Simulation summary

We ran DFT (r2SCAN) on AlInN₈Sc₆ in #3 (remark: doubtful) and found that its effective mass of electrons is 0.37 m_e. When AlGa₃In₄N₈ in #6 is calculated with DFT (PBE), the effective mass of electrons is 0.07 m_e. When ordered Sn₀.₅Si₀.₅O₂ in #109 is calculated with DFT (PBEsol), the effective mass of electrons is 0.28 m_e. We ran DFT (PBE) on HfO₈Ti₂Zr in #6 (remark: doubtful) and found that its effective mass of electrons is 1.68 m_e. When a sheet of CdI2-type GeI2 in P-3m1 (4 layers) is calculated with rSCAN, the effective mass of electrons is 0.23 m_e. We ran DFT (PBEsol) on ordered BeTe₀.₅Se₀.₅ in #115 and found that its effective mass of electrons is 0.32 m_e. When WS2 in P63/mmc is calculated with optB88-vdW, the effective mass of electrons is 0.57 m_e. We ran DFT (PBE) on Cl₁₀CsKSn₄ in #97 (remark: doubtful) and found that its effective mass of electrons is 0.54 m_e. When Br₂Cl₆TaY in #1 is calculated with DFT (LDA), the effective mass of electrons is 1.94 m_e. When Al₄GeO₈ in #12 is calculated with LAK, the effective mass of electrons is 0.43 m_e. We ran DFT (LDA) on BiGeSbTe₄ in #11 and found that its effective mass of electrons is 0.11 m_e. When Bi₂GeSe₂Te₂ in #160 is calculated with r2SCAN+rVV10 (remark: doubtful), the effective mass of electrons is 0.16 m_e. We ran DFT (PBEsol) on Ag₂LaO₁₆W₄Y in #5 and found that its effective mass of electrons is 1.29 m_e. We ran DFT (PBEsol) on Ag₅PS₄ in #36 and found that its effective mass of electrons is 0.25 m_e. When an isolated sheet of tetradymite-type Bi₂SeTe₂ in #166 (1 layer) is calculated with DFT (r2SCAN), the effective mass of electrons is 0.11 m_e. We ran DFT (PBE) on CsGaSTe in #9 (remark: doubtful) and found that its effective mass of electrons is 1.68 m_e.